hybrid DFT (HSE06) run on rubidium cadmium chloride (RbCdCl3) in P6_3/mmc finished: theoretical minimum direct band gap = 4.921 eV